formula  space group  case  method  remark  result
La2HfO4Cl2  I4/mmm  -  hybrid DFT (HSE06)  -  magnetic moment per atom 0.0 μB per atom
NbVCl$_6$  P$\bar{3}$1m  -  r²SCAN+rVV10  the magnetic order is undecided  maximum local magnetic moment 2.19 μB; magnetization 0.00 T; energy advantage of parallel spin alignment over the best alternative arrangement -1 meV per magnetic atom
AlVI$_6$  C2/m  -  r²SCAN+rVV10  -  volume 38 Å^3/atom
Au$_2$Sc$_3$F$_{15}$  P$\bar{1}$  -  r²SCAN+rVV10  -  theoretical density 4.39 g cm⁻³; E$_{hull}$ (compound itself excluded from the hull) 30 meV per atom; E$_{coh}$ 4.68 eV atom⁻¹
ScRe$_2$Si$_2$  Pmmn  -  DFT (r2SCAN)  -  magnetic moment per atom 0.0 μB per atom
CsMoF$_4$  P2/m  -  DFT (r2SCAN)  -  volume 19 Å^3/atom
Zr$_2$Cu$_3$Al$_3$  Im$\bar{3}$m  -  DFT (r2SCAN)  -  magnetic moment per atom 0.0 μB per atom
LiThFeH5  P-4m2  -  DFT (r2SCAN)  -  theoretical density 6.37 g cm⁻³; E$_{hull}$ (compound itself excluded from the hull) 55 meV per atom; E$_{coh}$ 3.39 eV atom⁻¹
Ti$_2$BS  P$\bar{3}$m1  -  DFT-PBE  -  calculated bandgap 0.0 eV
Co$_3$Ge  Pm$\bar{3}$m  -  DFT (r2SCAN)  -  magnetic moment per atom 1.2 μB per atom
Ti$_2$Ni$_2$In  P4$_2$/mnm  -  DFT (r2SCAN)  -  magnetic moment per atom 0.0 μB per atom
YCo5  P6/mmm  double counting: fixed, kelvin: 600  PBEsol+DMFT at 600 K with a fixed double counting, paramagnetic  -  band gap of the paramagnetic state from DMFT 0.0 eV; m*/m$_{DFT}$ from DMFT 2.2; Sommerfeld coefficient γ per formula unit from DMFT 88.5 mJ/(mol K²); largest long-lived local moment along one axis in paramagnetic DMFT 0.8 μB; largest DMFT instantaneous local moment m$_{inst}$ along the spin quantisation axis 1.58 μB